Calculated properties

K4BaH6 in No. 63 by r2SCAN -> mean Bader basin volume (K) 23.8 Å³, mean Bader basin volume (Ba) 30.3 Å³, mean Bader basin volume (H) 19.5 Å³
Zr2IrP in No. 11 by r2SCAN -> mean Bader basin volume (Zr) 13.8 Å³, mean Bader basin volume (Ir) 24.6 Å³, mean Bader basin volume (P) 20.5 Å³